AM05 predicts that Zn substituting for Mg (Zn_Mg) in BaCaMg intermetallic [No. 107] (1 in 9) (remark: doubtful: it includes the strain energy of another functional's geometry) has a substitution energy of -0.1 eV.
r²SCAN gives a (100) slab of K4H3F [No. 139] (8.2 Å film) a calculated band gap of 3.6 eV.
MACE-MPA-0+D3(BJ) (machine-learned potential) predicts that the aluminum lead bromide Al2PbBr6 [No. 146] has a highest zone-centre vibration of the computed cell of 480.8 cm⁻¹.
GGA-PBEsol gives a neutral Ge vacancy (V_Ge) in PdNi3GeSi3 [No. 6] (32-atom cell) a density of states within about 0.4 eV of the Fermi level of 0.305 states/eV per atom.
HSE gives C substituting for As (C_As) (site 5 of 8) in ordered In0.25Ga0.375Al0.375As [No. 160] (4.17% C) (remark: doubtful) a calculated widest gap near the Fermi level of 1.173 eV.
r²SCAN predicts that Mn3Rh2Pt [P-3m1] has a density of states within about 0.4 eV of the Fermi level of 0.578 states/eV per atom, a spin polarisation near the Fermi level of 60.54 %, a shear modulus (Hill average) of 83.99 GPa, a Young's modulus (Hill average) of 218.5 GPa, an elastic constant C11 of 302.4 GPa and an elastic constant C12 of 127.1 GPa.
GGA-PBEsol predicts that a (111) slab of manganese nitride Mn8N [No. 225] (8.2 Å film) (remark: doubtful) has a calculated band gap of 0.0 eV.
mBEEF predicts that a (001) slab of IrAsTe [No. 198] (9.2 Å film) has an ionization potential of 5.1 eV.
HSE gives the (100) surface of MnPt7Ge2 [I4/mmm] (7.9 Å film) (remark: doubtful: it includes the strain energy of another functional's geometry) a surface energy of 1.7 J/m².
TASK predicts that a two-dimensional crystal of TaS2H [No. 160] (1 layer) has an ionization potential of 6.9 eV.
PBEsol+DMFT predicts that Zr substituting for Sc (Zr_Sc) (next to 1 Co and 7 Ir) in Sc3Ir2Co intermetallic [No. 164] (5.56% Zr) has a largest lasting moment of a d shell in the paramagnet of 0.493 μB and a largest instantaneous moment of a d shell of 1.475 μB.
r²SCAN predicts that Au substituting for Rh (site 1 of 3) in Sr2Rh4AgSb3 [P-4m2] (1 in 16) has a density of states within about 0.4 eV of the Fermi level of 0.633 states/eV per atom.